## Mn<sub>2</sub>Pd<sub>7</sub>Sn<sub>3</sub> (101) surface in I4/mmm, tetragonal
r²SCAN results
E<sub>surf</sub>: 1.23 J/m^2

## Mn<sub>2</sub>PrSi<sub>2</sub> (001) surface in I4/mmm, tetragonal
r²SCAN results
E<sub>surf</sub>: 1.56 J/m^2

## Al<sub>2</sub>SiTe (101) surface in I-42d, tetragonal
r²SCAN results
remark: may be polar
E<sub>surf</sub>: 0.82 J/m^2

## Pd<sub>4</sub>SiSr (10-11) surface in P6/mmm, hexagonal
r²SCAN results
E<sub>surf</sub>: 1.21 J/m^2

## HfS<sub>4</sub>Sr<sub>2</sub> (111) surface in Pbam, orthorhombic
r2SCAN+rVV10 results
E<sub>surf</sub>: 0.63 J/m^2

## BiSc<sub>6</sub>Se<sub>4</sub> (130) surface in Cmcm, orthorhombic
r²SCAN results
E<sub>surf</sub>: 0.59 J/m^2

## PTaZr (210) surface in Pnma, orthorhombic
r2SCAN+rVV10 results
E<sub>surf</sub>: 2.32 J/m^2

## SrNiO<sub>3</sub> (strontium nickelate) in Pm-3m, cubic, (211)-oriented surface
r²SCAN results
E<sub>surf</sub>: 0.90 J/m^2

## RuTi<sub>3</sub> (112) surface in Immm, orthorhombic
r²SCAN results
E<sub>surf</sub>: 2.26 J/m^2

## AlGaTe<sub>3</sub> (110) surface in Cc, monoclinic
r2SCAN+rVV10 results
remark: may be polar
E<sub>surf</sub>: 0.55 J/m^2

## FeMnSi<sub>2</sub> (10-2) surface in P2<sub>1</sub>, monoclinic
r²SCAN results
E<sub>surf</sub>: 1.86 J/m^2

## Ga<sub>4</sub>La<sub>3</sub>Ni<sub>4</sub> (321) surface in I-43m, cubic
r²SCAN results
E<sub>surf</sub>: 1.28 J/m^2

## CuScSe<sub>2</sub> (001) surface in C2/m, monoclinic
r2SCAN+rVV10 results
E<sub>surf</sub>: 0.42 J/m^2

## K<sub>2</sub>Pb<sub>2</sub>Se<sub>3</sub> (110) surface in C2/c, monoclinic
r2SCAN+rVV10 results
E<sub>surf</sub>: 0.31 J/m^2

## Mg<sub>2</sub>P<sub>2</sub>Sr (10-11) surface in P-3m1, trigonal
r²SCAN results
E<sub>surf</sub>: 0.62 J/m^2

## PPd<sub>5</sub> (11-3) surface in C2/m, monoclinic
r²SCAN results
E<sub>surf</sub>: 1.43 J/m^2